DFT results

We ran PBEsol on HfTiV8Si6 (C2, #5) and found that its average DOS within approximately ±0.4 eV of the Fermi level is 0.791 states/eV per atom.

When Hf3V (Fm-3m, #225) is calculated with MS2, the magnetization M is 0.38 Bohr magnetons per atom.

When Mn2Fe10Pt2CoNi (Imm2, #44) is calculated with r²SCAN, the magnetization M is 2.44 Bohr magnetons per atom.

When the (010) surface of Ba5SnS6 (C2/m) (6.6 Å film) is calculated with LDA, the CBM depth below vacuum is 2.32 eV.

We ran PBEsol on the (11-20) surface of MgZrO3 (R-3) (8.0 Å film) and found that its computed E_g (direct) is 3.602 eV.

When the (001) BaH4O2Br2 surface (C2/c, #15) (film thickness 15.2 Å) is calculated with r²SCAN, the E_vac − E_VBM is 6.76 eV.

When a neutral Mn vacancy (site 1 of 3) in Mn5Co6Ge (Immm) (24-atom cell) is calculated with PBEsol, the average DOS within approximately ±0.4 eV of the Fermi level is 0.884 states/eV per atom, the spin polarization near the Fermi level is 54.12 %, the total spin moment m_s of the cell is 35.29 Bohr magnetons and the maximum local spin moment is 2.696 Bohr magnetons.

We ran PBEsol+D3(BJ) on Mg4SnGeO8 (F-43m) and found that its computed E_g is 2.65 eV.

When a neutral Bi-on-Te antisite defect (3-fold site) in a sheet of Bi2Sb2Se3Te3 (pure-element reservoirs, 20-atom supercell) is calculated with PBEsol, the formation enthalpy is 1.12 eV.

We ran r²SCAN on a neutral S vacancy (4-fold site) in CsPS3 (Immm) (40-atom cell) and found that its mean outward NN displacement Δr around the defect is -0.044 angstrom and its maximum change in position of a host atom is 0.601 angstrom.

We ran HSE06 on the (001) surface of LaIrIn4 (Pmma) (14.9 Å film) and found that its computed E_g is 0.00 eV.

We ran r²SCAN on Si substituting for Al (site 2 of 5) in NbWAl10 (P312) (1 in 40) and found that its lattice constant a is 4.897 angstrom, its cell length c is 8.917 angstrom, its average of the 12 shortest interatomic distances from the doping site is 2.776 angstrom and its ΔV_atom/V_atom is -0.413 %.

When a free-standing 2D crystal of CrPS3Te (C2/m, #12) (number of layers: 2) is calculated with rVV10, the CBM depth below vacuum is 5.43 eV.

When K incorporated on the Sr sublattice in SrH2O2 (Pnma, #62) (1 of 8 replaced) is calculated with r²SCAN, the total spin moment m_s of the cell is 1 Bohr magnetons and the maximum local spin moment is 0.108 Bohr magnetons.

When YPt2Si (Pnma, #62) is calculated with r²SCAN, the formation energy per atom is -1.25 eV per atom.

We ran PET-OMat-S (machine-learned potential) on a neutral Ni-on-Ga antisite defect in Sc2NiGa (P4/mmm, #123) (pure-element reservoirs, 32-atom supercell) and found that its formation enthalpy is 0.40 eV.

We ran PBEsol on the (010) surface of AgIn2Te3I (Cm) (11.1 Å film) and found that its E_vac − E_VBM is 5.07 eV.

When the (110) surface of TiTaNbRh (F-43m) (6.7 Å film) is calculated with PBEsol+DMFT, the largest persistent d-electron local moment in the paramagnet is 0.292 Bohr magnetons, the largest equal-time local magnetic moment of any d shell is 1.810 Bohr magnetons and the mass enhancement factor is 1.159.

When Fe3Al4 (C2/m) is calculated with LDA, the average DOS within approximately ±0.4 eV of the Fermi level is 0.741 states/eV per atom, the spin polarization near the Fermi level is -31.78 % and the maximum local spin moment is 1.715 Bohr magnetons.

We ran r²SCAN on Ta substituting for W in W2ReO9 (Cmmm) (1 in 4) and found that its substitution energy E_sub is -2.05 eV.

We ran PBEsol on the (110) CoPt4 surface (I4/m, #87) (film thickness 8.6 Å) and found that its average nearest-neighbour interatomic distance is 2.605 angstrom, its slab thickness between the outermost nuclei is 7.369 angstrom and its min. internuclear distance is 2.577 angstrom.

When the (001) CaLaSe2 surface (I41/amd, #141) (film thickness 17.8 Å) is calculated with LDA (remark: doubtful), the electron work function is 2.69 eV.

When Zr6MnPb2 (P-62m, #189) is calculated with PET-OMat-S (machine-learned potential), the formation energy per atom is -0.23 eV per atom.

When Ir4Pb3Ge (Pmm2) is calculated with LDA (remark: doubtful: it includes the strain energy of another functional's geometry), the formation energy per atom is 0.30 eV per atom.

When Al substituting for Pb (next to 6 Te) in Pb3Sn3SeTe5 (P2/m) (1 in 6) is calculated with MACE-MPA-0 (machine-learned potential), the substitution energy E_sub is 0.49 eV.

We ran r²SCAN on vanadium incorporated on the Ti sublattice in K2HTiF7 (P21/m, #11) (1 of 4 replaced) and found that its total spin moment m_s of the cell is 1 Bohr magnetons and its maximum local spin moment is 0.833 Bohr magnetons.

We ran PBEsol on the (100) IrRh3 surface (I4/mmm, #139) (film thickness 7.6 Å) and found that its γ_surf is 3.03 J/m2.

We ran HSE06 on Li substituting for Cu (next to 8 In and 2 Ni) in NiAgCu2In8 (C222) (1 in 6) (remark: doubtful: it includes the strain energy of another functional's geometry) and found that its substitution energy E_sub is -0.31 eV.

When Ba2ZnTe2F2 (P-4m2, #115) is calculated with HSE06, the computed widest gap in the density of states around E_F is 2.383 eV and the computed energy of the lowest unoccupied state relative to the highest occupied state is 2.383 eV.

When the (100) surface of SrAu2Al2 (P4/nmm) (6.7 Å film) is calculated with N12 (remark: doubtful: it includes the strain energy of another functional's geometry), the γ_surf is 0.99 J/m2.

We ran PBEsol on As substituting for Sn (site 1 of 4) in Si3GeSn2 (P3m1) (1 in 12) and found that its average DOS within approximately ±0.4 eV of the Fermi level is 0.202 states/eV per atom.

We ran HSE06 on Cu incorporated on the Cr sublattice in WCr4Ga (F-43m, #216) (1 of 16 replaced) and found that its average DOS within approximately ±0.4 eV of the Fermi level is 0.469 states/eV per atom.